DFT results

Formula; Symmetry; System; Functional; Remark; Result
aluminum nitride; #186; ordered alloy with B substituting for 1 of 2 Al atoms, wurtzite structure, neutral AlBN2 cell of symmetry Cm, B fills whole (0001) planes, in shear on (10-10) along [-12-10], other stresses relaxed; HSE06 on r2SCAN geometries; "the cell distorts with no load, and only one orientation of that was followed; B has broken a bond, so the cell is no longer wurtzite; on a coarse k-mesh that may miss the band edges"; Eg at the highest stress reached in r2SCAN (highest filled to lowest empty state, 0 if the impurity supplies carriers) 3.18 eV
gallium oxide; #12; (100) cleavage with H occupying interstitial sites on the fracture plane, β-gallia-type structure, axes b < c < a, β = 104°, 5.64 H per nm² or 1 per primitive cell of the plane, neutral cell, cut between atomic planes 1.83 Å apart, with O outermost on both sides; r²SCAN; on a k-mesh that may miss the band edges; theoretical Eg with the two halves rigidly pulled apart by 2.2 Å 0.00 eV